Computed values

- monoclinic HfO2 (P21/c), Nb on Hf's site next to Sr on Hf's site, charge -2, spin 1/2, about C1 symmetry: PBEsol on HSE06 geometries combined contribution of all hafnium atoms to the net spin magnetisation 0.10 electrons, combined contribution of all niobium atoms to the net spin magnetisation 0.66 electrons, combined contribution of all oxygen atoms to the net spin magnetisation 0.24 electrons, combined contribution of all strontium atoms to the net spin magnetisation 0.00 electrons